When K2Sn3Br8 [C2/m] is calculated with r2SCAN+rVV10, the density of states effective mass for electrons is 0.61 mₑ, the 300 K effective density of conduction-band states N_C is 1.2e+19 per cm³, the gap to the next-higher conduction band is 0.68 eV, the hole mass is 3.4 mₑ, the hole DOS mass m_dh is 7.5 mₑ and the effective density of states in the valence band at 300 K is 5.1e+20 per cm³.